compound	symmetry	system	functional	remark	result
CuAg$_{6}$Bi$_{2}$	No. 189	-	SG4	doubtful: the k-mesh, or the interpolation on it, may be too coarse	DOS near E$_{F}$ (about ±0.2 eV) 0.287 states/eV per atom
Pt$_{6}$Se	No. 166	-	DFT (PBEsol)	-	DOS near E$_{F}$ (about ±0.2 eV) 0.644 states/eV per atom
Fe2AuNi4	Imm2	-	HISS	-	DOS near E$_{F}$ (about ±0.2 eV) 0.242 states/eV per atom; degree of spin polarisation around E$_{F}$ -26.92 %; largest local spin magnetic moment μ$_{spin}$ 3.431 Bohr magnetons
LaN$_{2}$	No. 225	-	rMS-RPBEl	-	DOS near E$_{F}$ (about ±0.2 eV) 1.396 states/eV per atom; Fermi velocity averaged over the Fermi surface 3.098 10⁵ m/s
Y$_{2}$Cr$_{2}$C$_{3}$	No. 12	+1% biaxial strain in the (001) plane	DFT (PBEsol)	-	DOS near E$_{F}$ (about ±0.2 eV) 0.664 states/eV per atom; strain energy 2.284 meV/atom; ⟨σ$_{∥}$⟩ (tension positive) 2.691 GPa
mitrofanovite Pt$_{3}$Te$_{4}$	-	-	OFR2	-	DOS near E$_{F}$ (about ±0.2 eV) 0.328 states/eV per atom
Pt$_{4}$AgPdPb$_{2}$	No. 139	-	OFR2	-	DOS near E$_{F}$ (about ±0.2 eV) 0.473 states/eV per atom
Ag$_{7}$In	No. 69	-	r²SCAN+SOC	-	DOS near E$_{F}$ (about ±0.2 eV) 0.274 states/eV per atom